Task: estimate the HSE06+rVV10 on r²SCAN+rVV10 geometries result for single Ti atom on freestanding pristine monolayer WSe2 in the 1H phase (remark: not checked against measurements; the highest hop lies on one face, not in the crossing; assumes that the spin changes freely; a lower state that displaces an atom of the sheet isn't counted).
Answer: barrier to pass through the sheet from its deepest site 1.23 eV

Task: estimate the RPBE on r²SCAN+rVV10 geometries result for a single Hf atom on free-standing graphene with a V4 pore formed by removing a C atom together with its three nearest neighbours, 6 rim atoms each capped by one H (remark: not checked against measurements; assumes that the spin changes freely; leaving the opening costs more; a lower state that displaces an atom of the sheet isn't counted).
Answer: barrier to pass through the sheet from its deepest site 0.40 eV

Q: What does HSE06+rVV10 on r²SCAN+rVV10 geometries give for one Rh atom on defect-free freestanding single-layer GaSe (remark: not checked against measurements)?
A: The barrier to pass through the sheet from its deepest site is 2.39 eV.

Q: What does RPBE on r²SCAN+rVV10 geometries give for Nb adatom on a free-standing 1H-MoS2 monolayer with two neighbouring V_S2 column vacancies, top and bottom S missing in each (remark: not checked against measurements; leaving the opening costs more; a lower state that displaces an atom of the sheet isn't counted)?
A: The barrier to pass through the sheet from its deepest site is 2.36 eV.

Task: estimate the HSE06+rVV10 on r²SCAN+rVV10 geometries result for one V atom on defect-free freestanding single-layer GaS (remark: not checked against measurements; assumes that the spin changes freely).
Answer: barrier to pass through the sheet from its deepest site 1.59 eV

Q: What does r²SCAN+rVV10 give for one tungsten atom on free-standing monolayer 1H-MoS2 with a vacancy of one molybdenum and all its six sulfur neighbours (remark: not checked against measurements; the empty opening is metastable; assumes that the spin changes freely; leaving the opening costs more; a lower state that displaces an atom of the sheet isn't counted)?
A: The barrier to pass through the sheet from its deepest site is 0.74 eV.

Task: estimate the RPBE on r²SCAN+rVV10 geometries result for one V atom on suspended single-layer 1H-MoS2 with two adjacent S2 double vacancies, each an empty column (remark: not checked against measurements; assumes that the spin changes freely; leaving the opening costs more).
Answer: barrier to pass through the sheet from its deepest site 1.95 eV

Task: estimate the rev-vdW-DF2 on r²SCAN+rVV10 geometries result for one Ir adatom on free-standing monolayer 1H-MoS2 with a 21.8° pentagon/heptagon tilt grain boundary (S-S bonded) (remark: not checked against measurements; the path didn't fully converge; assumes that the spin changes freely; leaving the opening costs more).
Answer: barrier to pass through the sheet from its deepest site 1.91 eV

Task: estimate the RPBE on r²SCAN+rVV10 geometries result for single Hf atom on freestanding pristine monolayer MoSe2 in the 1H phase (remark: not checked against measurements; the top is a crossing of two electronic states; a lower path may be missing; the highest hop lies on one face, not in the crossing; assumes that the spin changes freely; a lower state that displaces an atom of the sheet isn't counted).
Answer: barrier to pass through the sheet from its deepest site 1.17 eV

Task: estimate the rev-vdW-DF2 on r²SCAN+rVV10 geometries result for one W atom on defect-free freestanding single-layer InSe (remark: not checked against measurements).
Answer: barrier to pass through the sheet from its deepest site 2.61 eV

Task: estimate the RPBE on r²SCAN+rVV10 geometries result for single Mo atom on suspended pristine single-layer 1H-MoS2, 4% biaxial tension applied (remark: not checked against measurements; may not be converged; assumes that the spin changes freely).
Answer: barrier to pass through the sheet from its deepest site 1.71 eV

Task: estimate the HSE06+rVV10 on r²SCAN+rVV10 geometries result for isolated Al atom on a suspended pristine 1T-PtS2 monolayer (remark: not checked against measurements).
Answer: barrier to pass through the sheet from its deepest site 2.87 eV